Simulation summary

formula	system	functional	remark	E_ads (negative for stable adsorption) [eV]
CO2 adsorbed on α-cristobalite SiO2(101) with 4.9 single silanols per nm²	coverage 0.61 per nm², intact	RPBE-D3//r2SCAN+rVV10	the same calculation in r2SCAN+rVV10 missed its lab check	-0.21